Within DFT (r2SCAN), the (110) surface of Zr3NbNi2 (Fd-3m) (no spin) is found to have a surface energy σ of 2.05 J m⁻². Sc2IrO5 (Cm) was studied in hybrid DFT (HSE06), where its computed energy band gap equals 1.61 eV.